DFT results

PET-MAD-S 1.6+D3(BJ) (machine-learned potential) run on ScSbS3 in #11 finished: bulk modulus = 36 GPa
MACE-MPA-0 (machine-learned potential) run on Zn5S2SeTe2 in I-4m2 finished: bulk modulus = 51 GPa
PBEsol run on Au3Ag7 in C2/m finished: bulk modulus = 135 GPa
PBEsol run on K2NiTe2 in C2/m finished: bulk modulus = 26 GPa
PET-MAD-S 1.6 (machine-learned potential) run on RaI3Br in #1 finished: bulk modulus = 10 GPa
MACE-MPA-0 (machine-learned potential) run on Mn4NiPd5Cu2 in #139 finished: bulk modulus = 146 GPa
MACE-MPA-0 (machine-learned potential) run on Sr3GeO in #74 finished: bulk modulus = 48 GPa
PBEsol run on Cs2PdH2 in #58 finished: bulk modulus = 12 GPa
EAM (force field) run on Co2Ni3 in I4/mmm finished: bulk modulus = 188 GPa
MACE-MPA-0 (machine-learned potential) run on AlSnS2 in #166 finished: bulk modulus = 58 GPa
SevenNet-0 (machine-learned potential) run on ZrCoBC in #129 finished: bulk modulus = 228 GPa
PBEsol run on SbTeS in #2 finished: bulk modulus = 23 GPa
PBEsol run on Zr6SiSb2 in #189 finished: bulk modulus = 126 GPa
PET-OMat-S (machine-learned potential) run on IrCo2Ni in #123 finished: bulk modulus = 172 GPa
MACE-MPA-0 (machine-learned potential) run on Sc5P4O in #79 finished: bulk modulus = 82 GPa
r2SCAN+D3(BJ) run on ScAsS3 in P21/m finished: bulk modulus = 37 GPa